First-principles data

COOH* dissociation into CO* and OH* on Ru(10-15) / harmonic transition-state theory on RPBE//rev-vdW-DF2 / 200 °C forward rate constant, log10(k/s⁻¹): 10.0 / 300 °C forward rate constant, log10(k/s⁻¹): 10.6 / 400 °C forward rate constant, log10(k/s⁻¹): 11.1 / log10 of the site-normalized backward rate constant in s⁻¹ at unit coverages, 300 °C: 2.9